First-principles data

Compound & Space group & Functional & Remark & Formation energy referenced to the P4322 phases of Cd$_{2}$TiO$_{4}$ and Cd$_{2}$ZrO$_{4}$ [meV/atom] \\
\hline
Cd$_{8}$Zr$_{3}$TiO$_{16}$ & P2, No. 3 & HSE06 & doubtful: it includes the strain energy of another functional's geometry & 3.749 \\
Cd$_{8}$ZrTi$_{3}$O$_{16}$ & P2, No. 3 & HSE06 & doubtful: it includes the strain energy of another functional's geometry & 3.656 \\